Task: estimate the r²SCAN shifted to the HSE06 gap result for CdF6Sn (R-3, No. 148).
Answer: direct optical absorption onset E_onset at 1 μm⁻¹ 6.85 eV, theoretical optical absorption onset relative to E_g 0.60 eV, direct optical absorption onset E_onset at 10 μm⁻¹ 7.30 eV, 589 nm absorption coefficient due to k-conserving transitions 0.00 per μm and ideal solar cell efficiency for a 0.5 μm thick absorber with direct absorption only 0.0 %

Task: estimate the r²SCAN+rVV10 result for Cl4CuGaTe4 (P21/c, No. 14).
Answer: b-axis hole mass m_h,b 0.24 m0

Task: estimate the r²SCAN result for FeNb2Se4 (C2/m).
Answer: theoretical density 6.69 g/cc

Task: estimate the r²SCAN result for monoclinic Ge2LaPt2 (P21/c, No. 14).
Answer: average La Bader charge 1.66 e, average Pt Bader charge -1.10 e and average Ge Bader charge 0.27 e

Task: estimate the r²SCAN result for Al4Ge2NiY2 (I4/mmm, No. 139).
Answer: number of electrons in occupied 4d states per Y atom 2.3, yttrium 4d band centre (filled states only, Fermi level at zero) -2.65 eV, number of electrons in occupied 3d states per Ni atom 8.9, nickel 3d band centre (filled states only, Fermi level at zero) -3.19 eV, number of electrons in occupied 3p states per Al atom 2.1 and aluminum 3p band centre (filled states only, Fermi level at zero) -4.44 eV

Q: What does r²SCAN+U give for CuF6InNi (P-31c, No. 163)?
A: The mean atomic volume is 12.7 A^3/atom.

Q: What does r²SCAN give for La4In3Sn (Pmm2)?
A: The electric field gradient V_zz at Sn is -10.0 ×10²¹ V/m² and the EFG asymmetry (Sn) is 0.55.

Q: What does r²SCAN give for Ga5Mg2Ru3 (C2/c, No. 15)?
A: The electric field gradient V_zz at Mg is -1.88 ×10²¹ V/m², the EFG asymmetry (Mg) is 0.77, the magnitude of the Mg quadrupole coupling constant is 9.07 MHz and the highest Mg NQR frequency is 2.49 MHz.

Q: What does r²SCAN+rVV10 give for Br8Cd3Sn (R-3m, No. 166)?
A: The Bader volume averaged over Cd sites is 17.2 Å^3, the Bader volume averaged over Sn sites is 22.6 Å^3 and the Bader volume averaged over Br sites is 35.6 Å^3.

Task: estimate the r²SCAN result for CaPd3Si2 (Imma, No. 74).
Answer: Bader volume averaged over Ca sites 13.8 Å^3, Bader volume averaged over Pd sites 19.7 Å^3 and Bader volume averaged over Si sites 13.7 Å^3

Task: estimate the r²SCAN+rVV10 result for K3NaTe6Zr2 (C2/m, No. 12).
Answer: B/G 1.62, longitudinal elastic wave velocity (v_l) 3.42 km/s, shear sound velocity 1.99 km/s, mean sound speed 2.21 km/s, Θ_D 204 K and lower limit of lattice thermal conductivity 0.40 W/m-K

Task: estimate the r²SCAN result for Ca3Cu2Pd3 (Cmcm, No. 63).
Answer: enthalpy of formation -0.47 eV atom⁻¹

Task: estimate the r²SCAN+rVV10 result for N2Te3Y4 (Pnna, No. 52).
Answer: mean atomic volume 25.7 A^3/atom

Q: What does HSE06 give for Cs3Y3NpSe8 (R-3m)?
A: The theoretical E_g^dir is 2.38 eV.

Q: What does r²SCAN+rVV10 give for PuO2(O2)·4H2O (C2/c, No. 15)?
A: The magnitude of the Pu spin magnetic moment with spin-orbit coupling is 1.54 Bohr magnetons and the total m_s (with SOC) is 1.87 μB per formula unit.

Task: estimate the r²SCAN result for YVO2(SeO3)2 (Aem2).
Answer: Bader volume averaged over Y sites 11.9 Å^3, Bader volume averaged over V sites 6.7 Å^3, Bader volume averaged over Se sites 14.2 Å^3 and Bader volume averaged over O sites 13.5 Å^3

Q: What does r²SCAN give for Ca2Cu3Ga2 (C2/m, No. 12)?
A: The G is 28.0 GPa, the E is 73.0 GPa, the Poisson's ratio (μ) is 0.30, the theoretical density is 5.14 g/cc, the incompressibility K is 60.5 GPa and the universal anisotropy is 1.9.

Q: What does r²SCAN give for CGaSc2Zr (P4/mmm, No. 123)?
A: The reflectance at a wavelength of 450 nm is 53 %, the reflectance at a wavelength of 550 nm is 51 %, the reflectance at a wavelength of 633 nm is 49 % and the reflectance at a wavelength of 650 nm is 49 %.

Q: What does r²SCAN+rVV10 give for C3H11N11O3 (P-1, No. 2)?
A: The electron effective mass along a is 6.5 m0.

Q: What does r²SCAN give for Bi4Ir2O11 (P-1, No. 2)?
A: The Ir–O nearest-neighbor distance is 1.86 Å and the Bi–O nearest-neighbor distance is 2.14 Å.

Task: estimate the r²SCAN+rVV10 result for C3BiH9 (P-1).
Answer: electron band mass 0.79 m0

Q: What does r²SCAN+rVV10 give for Ba3AsP2 (P-62m)?
A: The enthalpy of formation is -1.25 eV atom⁻¹.

Task: estimate the r²SCAN result for Zr4RuRh3 (I4/mmm).
Answer: DOS at E_F 0.79 per eV per atom

Q: What does r²SCAN give for As2CrHf (P-3m1, No. 164)?
A: The average Hf Bader charge is 1.70 e, the average Cr Bader charge is 0.98 e and the average As Bader charge is -1.34 e.